Computed values

Formula  Symmetry  Method  Heat of formation [eV per atom]
KHf2V3O12  R-3c  r²SCAN  -2.99
Na2La14Ge7Te8  R-3m  r²SCAN  -1.45